Calculated properties

1. orthorhombic AuLa (space group Pnma, orthorhombic): time-dependent LDA energy of the dominant peak in the electron energy-loss spectrum from time-dependent DFT 12.2 eV
2. Sr2ZrNbO6 (space group P21/c): time-dependent r²SCAN energy of the dominant peak in the electron energy-loss spectrum from time-dependent DFT 29.6 eV